First-principles data

| Crystal | Space group | Case | Method | Result |
|---|---|---|---|---|
| KNa2Hg3SbP | R3m | lattice fixed to that of KNa2Au3SbP | PBEsol | lowest optical phonon frequency at Γ (imaginary shown as negative) -73.92 cm^-1 |
| HgZn2SeTe2 | Imm2 | - | Stillinger-Weber (force field) | lowest optical phonon frequency at Γ (imaginary shown as negative) 54.90 cm^-1 |
| tin(IV) sulfide | R-3m | (0001) in-plane biaxial strain of +1.6% | HSE06+D3(BJ) | lowest optical phonon frequency at Γ (imaginary shown as negative) 28.71 cm^-1 |
| AlZr3Ti2 | P4/mmm | - | PET-OMat-S (machine-learned potential) | lowest optical phonon frequency at Γ (imaginary shown as negative) 80.20 cm^-1 |
| Zn3BN3 | P4/mmm | - | r²SCAN | lowest optical phonon frequency at Γ (imaginary shown as negative) 81.46 cm^-1 |
| CsKH2 | R3m | - | r²SCAN | lowest optical phonon frequency at Γ (imaginary shown as negative) 56.72 cm^-1; mean electronic dielectric constant ε∞ 2.817; isotropically averaged refractive index n(λ → ∞) 1.679; linear birefringence (e-ray index minus o-ray index) 0.024 |
| ZrWO4 | Pc | - | PBEsol | lowest optical phonon frequency at Γ (imaginary shown as negative) 126.4 cm^-1 |
| CdBe6S7 | R3m | - | r²SCAN | lowest optical phonon frequency at Γ (imaginary shown as negative) 44.42 cm^-1; mean electronic dielectric constant ε∞ 5.104; isotropically averaged refractive index n(λ → ∞) 2.259; linear birefringence (e-ray index minus o-ray index) 0.055 |